Q: What does r²SCAN+rVV10 give for a shorted metal-ferroelectric-metal structure of Pca2_1 Hf₀.₅Zr₀.₅O₂(111) with Ru(0001) as top and bottom electrodes (6 cation planes thick, ordered alloy, hcp Ru strained to fit the film, abrupt single-domain model, polarization counted from cubic fluorite, with Si in place of all the outermost cations at its top interface, polarized away from the top interface, planes counted from the interface that the polarization points away from) (remark: not checked against measurements; the film became distorted at an interface)?
A: The mean cation Bader charge q_Bader in cation plane 1 is 2.99 e, the mean cation Bader charge q_Bader in cation plane 2 is 2.67 e, the mean cation Bader charge q_Bader in cation plane 3 is 2.67 e, the mean cation Bader charge q_Bader in cation plane 4 is 2.67 e, the mean cation Bader charge q_Bader in cation plane 5 is 2.67 e and the mean cation Bader charge q_Bader in cation plane 6 is 2.52 e.

Task: estimate the r²SCAN+rVV10 result for a shorted capacitor of polar (Pca21) Hf0.5Zr0.5O2 (001) between W(110) electrodes (8 cation planes thick, ordered alloy, bcc W strained to fit the film, abrupt single-domain model, polarization counted from cubic fluorite, with Nb in place of all the outermost cations and 1/2 O added for each outermost cation at its top interface, polarized toward the top interface, planes counted from the interface that the polarization points away from) (remark: not checked against measurements).
Answer: mean cation Bader charge q_Bader in cation plane 1 2.44 e, mean cation Bader charge q_Bader in cation plane 2 2.67 e, mean cation Bader charge q_Bader in cation plane 3 2.67 e, mean cation Bader charge q_Bader in cation plane 4 2.67 e, mean cation Bader charge q_Bader in cation plane 5 2.67 e and mean cation Bader charge q_Bader in cation plane 6 2.67 e